Simulation summary

Compound, System, Theory, Remark, Harm. freq. [1/cm]
a-SiO2 (4.1 OH/nm²), "band of the bend of OH bonded to Si (mixed with the Si-O stretch of OH bonded to Si; the lower in wavenumber of 2 such; one mode per cell) at the reacting site before the step O-H* + O-SiH3* → (O)2SiH2* + H2 (earlier: SiH3(NiPr2) binds at O-H and loses NiPr2 as HNiPr2), in-plane cell area of 1.5 nm²", rev-vdW-DF2, "such values missed their lab check in r2SCAN+rVV10; one small patch, and a learned potential made the glass", 966